Simulation summary

* orthorhombic NiHfP (space group Pnma), crystal structure from r2SCAN, cell edges b, a, c in order of increasing length: HSE06 Sharvin conductance per unit area through the (111) plane 0.319 ×10¹⁵ S/m²
* In2O3 (space group Ia-3) with 6.25% of the In atoms replaced by Si (1.9×10²¹ cm⁻³), charge-neutral periodic doping, site bonded to 6 oxygen atoms, cell fixed to the undoped r2SCAN lattice, dopant site symmetry -3, no spin-orbit interaction: HSE06 on r²SCAN geometries (remark: this method missed its lab check; another form is close in energy, and other methods may prefer it) calculated bandgap shift upon doping, measured between the host-like band edges -0.294 eV
* 2H-WS2 (space group P63/mmc) with P replacing 1% of the S atoms (3.7×10²⁰ cm⁻³), bulk layered material, ordered neutral dopants, lattice constants fixed at pristine r2SCAN+rVV10 values, SOC neglected: r²SCAN on r²SCAN+rVV10 geometries (remark: the same calculation in HSE06 missed its lab check) calculated band-gap change ΔEg for jellium hole doping of the pure host to the same carrier concentration 0.005 eV, hole optical effective mass (undoped host, same hole concentration, jellium background) 0.713 m_e, unscreened plasma frequency ħω_p (undoped host, same hole density, compensating jellium) 0.843 eV
* H2O on a (2×1)-O overlayer at threefold hollows on Mo(110), θ_O = 1/2 ML, 0.89 intact molecules per nm²: rev-vdW-DF2 (remark: not checked against measurements) adsorption energy (negative if bound) -0.67 eV